Calculated properties

We ran r2SCAN on Rh$_{2}$Zn$_{2}$Ge [P4/mbm] and found that its ε′(633 nm) is 4.7 and its ε$_{2}$ at 633 nm is 14.
We ran r2SCAN on LaAu$_{3}$Ge [Cm] and found that its ε′(633 nm) is -8.9 and its ε$_{2}$ at 633 nm is 15.
When Sc$_{2}$ZnSn [P4/mmm] is calculated with r2SCAN, the ε′(633 nm) is 3.4 and the ε$_{2}$ at 633 nm is 13.
We ran r2SCAN on ScCu$_{5}$ [P6/mmm] and found that its ε′(633 nm) is -6.2 and its ε$_{2}$ at 633 nm is 13.
When Ta$_{4}$Pt$_{2}$C [Fd-3m] is calculated with r2SCAN, the ε′(633 nm) is 5.6 and the ε$_{2}$ at 633 nm is 24.
We ran r2SCAN+rVV10 on Ba$_{4}$PAt$_{3}$ [Cmmm] and found that its ε′(633 nm) is 2.4 and its ε$_{2}$ at 633 nm is 1.1.
When FePd$_{5}$Cu$_{4}$ [P4/mmm] is calculated with r2SCAN, the ε′(633 nm) is -11 and the ε$_{2}$ at 633 nm is 21.
We ran r2SCAN on Pt$_{2}$ZrGa [Cmcm] and found that its ε′(633 nm) is 8.2 and its ε$_{2}$ at 633 nm is 24.